Relaxed structures from a DFT study of these cases:
- Ag in place of one Ni atom 1.4 Å below the Al-terminated NiAl(100) surface
- Ag in place of one Ni atom 4.3 Å below the Al-terminated NiAl(100) surface

They can include metastable forms, forms that only their symmetry keeps from distorting, and reference structures, such as a clean host or a free molecule. Many lattices were held, and may come from another functional. Learned potentials proposed many of the starting structures, and made any amorphous part.

A slab (1 Ag, 40 Al and 31 Ni atoms), relaxed in rev-vdW-DF2 with the first 24 atoms held:
72
Lattice="8.1419 0 0 0 8.1419 0 0 0 25" pbc="T T F"
Al 2.035 0 5.5
Al 6.106 0 5.5
Al 0 2.035 5.5
Al 4.071 2.035 5.5
Al 2.035 4.071 5.5
Al 6.106 4.071 5.5
Al 0 6.106 5.5
Al 4.071 6.106 5.5
Ni 0 0 6.939
Ni 4.071 0 6.939
Ni 2.035 2.035 6.939
Ni 6.106 2.035 6.939
Ni 0 4.071 6.939
Ni 4.071 4.071 6.939
Ni 2.035 6.106 6.939
Ni 6.106 6.106 6.939
Al 2.035 0 8.379
Al 6.106 0 8.379
Al 0 2.035 8.379
Al 4.071 2.035 8.379
Al 2.035 4.071 8.379
Al 6.106 4.071 8.379
Al 0 6.106 8.379
Al 4.071 6.106 8.379
Ni 0 0 9.846
Ni 4.071 0 9.842
Ni 2.038 2.033 9.831
Ni 6.104 2.033 9.831
Ni 0 4.071 9.826
Ni 4.071 4.071 9.846
Ni 2.039 6.109 9.831
Ni 6.104 6.109 9.831
Al 0 2.033 11.245
Al 2.039 4.071 11.245
Al 6.103 4.071 11.245
Al 0 6.11 11.245
Al 2.038 0 11.261
Al 6.104 0 11.261
Al 4.071 2.033 11.261
Al 4.071 6.109 11.261
Ni 0 4.072 12.626
Ni 0 0.001 12.671
Ni 4.071 0 12.691
Ni 2.024 2.047 12.683
Ni 6.118 2.047 12.683
Ni 4.071 4.071 12.671
Ni 2.024 6.096 12.682
Ni 6.118 6.096 12.682
Al 2.052 0 14.128
Al 6.09 0 14.128
Al 4.071 2.019 14.128
Al 0 2.07 14.125
Al 2.004 4.072 14.125
Al 6.139 4.072 14.125
Al 0 6.076 14.126
Al 4.071 6.123 14.128
Ni 0 0.002 15.392
Ni 4.071 4.07 15.392
Ni 4.071 -0.001 15.61
Ni 2.014 2.058 15.667
Ni 6.127 2.058 15.665
Ni 2.014 6.086 15.669
Ni 6.128 6.086 15.668
Ag 0.001 4.077 16.184
Al 2.07 0.002 17
Al 6.07 0.003 17.001
Al 4.071 2 17
Al 4.071 6.142 17
Al 8.141 1.7 17.152
Al 2.376 4.071 17.157
Al 5.767 4.071 17.154
Al 8.141 6.451 17.16

A slab (1 Ag, 40 Al and 31 Ni atoms), relaxed in rev-vdW-DF2 with the first 24 atoms held:
72
Lattice="8.1419 0 0 0 8.1419 0 0 0 25" pbc="T T F"
Al 2.035 0 5.5
Al 6.106 0 5.5
Al 0 2.035 5.5
Al 4.071 2.035 5.5
Al 2.035 4.071 5.5
Al 6.106 4.071 5.5
Al 0 6.106 5.5
Al 4.071 6.106 5.5
Ni 0 0 6.939
Ni 4.071 0 6.939
Ni 2.035 2.035 6.939
Ni 6.106 2.035 6.939
Ni 0 4.071 6.939
Ni 4.071 4.071 6.939
Ni 2.035 6.106 6.939
Ni 6.106 6.106 6.939
Al 2.035 0 8.379
Al 6.106 0 8.379
Al 0 2.035 8.379
Al 4.071 2.035 8.379
Al 2.035 4.071 8.379
Al 6.106 4.071 8.379
Al 0 6.106 8.379
Al 4.071 6.106 8.379
Ni 0 0.001 9.836
Ni 2.027 2.028 9.837
Ni 6.115 2.028 9.837
Ni 0 4.072 9.844
Ni 4.071 4.072 9.821
Ni 2.029 6.115 9.839
Ni 6.113 6.115 9.839
Ni 4.071 8.138 9.834
Al 2.035 4.074 11.248
Al 6.107 4.074 11.248
Al 0 2.028 11.276
Al 4.071 2.032 11.254
Al 0 6.118 11.276
Al 4.071 6.105 11.261
Al 2.026 8.14 11.275
Al 6.115 8.14 11.275
Ni 4.071 4.059 12.638
Ni 4.071 0.002 12.655
Ni 2.027 2.049 12.693
Ni 6.115 2.049 12.693
Ni 0 4.081 12.688
Ni 2.011 6.094 12.71
Ni 6.131 6.094 12.71
Ni 0 8.141 12.764
Al 2.063 0.01 14.137
Al 6.079 0.01 14.137
Al 4.071 2.023 14.122
Al 2.051 4.061 14.122
Al 6.091 4.061 14.122
Al 4.071 6.101 14.092
Al 0 2.11 14.189
Al 0 6.047 14.256
Ni 0 0.067 15.502
Ni 2.133 6.132 15.535
Ni 6.009 6.132 15.535
Ni 2.065 2.007 15.612
Ni 6.076 2.007 15.612
Ni 4.071 4.036 15.658
Ni 4.071 8.133 15.717
Al 1.866 4.095 16.854
Al 6.275 4.095 16.854
Al 4.07 2.049 16.993
Al -0.001 2.097 17.04
Al 4.071 6.039 16.976
Al 1.995 8.091 17.064
Al 6.147 8.09 17.064
Ag 0 5.955 17.168
Al 0 0.035 18.731

A slab (1 Ag, 40 Al and 31 Ni atoms), relaxed in rev-vdW-DF2 with the first 24 atoms held:
72
Lattice="8.1419 0 0 0 8.1419 0 0 0 25" pbc="T T F"
Al 2.035 0 5.5
Al 6.106 0 5.5
Al 0 2.035 5.5
Al 4.071 2.035 5.5
Al 2.035 4.071 5.5
Al 6.106 4.071 5.5
Al 0 6.106 5.5
Al 4.071 6.106 5.5
Ni 0 0 6.939
Ni 4.071 0 6.939
Ni 2.035 2.035 6.939
Ni 6.106 2.035 6.939
Ni 0 4.071 6.939
Ni 4.071 4.071 6.939
Ni 2.035 6.106 6.939
Ni 6.106 6.106 6.939
Al 2.035 0 8.379
Al 6.106 0 8.379
Al 0 2.035 8.379
Al 4.071 2.035 8.379
Al 2.035 4.071 8.379
Al 6.106 4.071 8.379
Al 0 6.106 8.379
Al 4.071 6.106 8.379
Ni 4.071 0 9.805
Ni 2.04 2.039 9.843
Ni 6.102 2.039 9.843
Ni 0 4.071 9.805
Ni 4.071 4.071 9.847
Ni 2.039 6.102 9.843
Ni 6.102 6.102 9.844
Ni 0 0 9.851
Al 2.105 0 11.225
Al 6.037 0 11.225
Al 0 2.105 11.225
Al 0 6.037 11.225
Al 4.071 2.043 11.279
Al 2.043 4.071 11.279
Al 6.099 4.071 11.279
Al 4.071 6.099 11.279
Ni 4.071 0 12.694
Ni 2.039 2.039 12.721
Ni 6.103 2.038 12.721
Ni 0 4.071 12.694
Ni 4.071 4.071 12.718
Ni 2.039 6.103 12.721
Ni 6.103 6.103 12.721
Ag 0 0 12.756
Al 2.15 0 14.249
Al 5.992 0 14.249
Al 4.071 2.032 14.18
Al 0 2.15 14.249
Al 2.032 4.071 14.18
Al 6.11 4.071 14.18
Al 0 5.992 14.249
Al 4.071 6.11 14.18
Ni 0 -0.001 15.592
Ni 4.071 4.071 15.619
Ni 2.04 2.039 15.688
Ni 6.104 2.038 15.687
Ni 2.038 6.104 15.687
Ni 6.103 6.103 15.686
Ni 4.071 0.001 15.842
Ni 0 4.071 15.842
Al 1.988 0 17.074
Al 6.154 0 17.073
Al 0.001 1.988 17.074
Al 4.072 2.074 17.063
Al 2.073 4.071 17.062
Al 6.07 4.07 17.062
Al 4.071 6.069 17.062
Al -0.001 6.154 17.074
